First-principles data

Task: estimate the LDA result for In4Ga2P3Sb3 (space group No. 8) (-0.8% (001) biaxial strain).
Answer: strain-induced change in total energy 1.072 meV atom⁻¹ and average in-plane stress (σ_xx + σ_yy)/2 (tensile > 0) -0.800 GPa